- gaseous Hf2(C6H15NSi)2(NMe2)4 (C6H15NSi has SMILES CC(C)(C)[Si](C)(C)[N-2]), of the crystal in space group P21/c, Z = 2 (primitive cell): rev-vdW-DF2 lowest harmonic vibrational wavenumber 12 cm^-1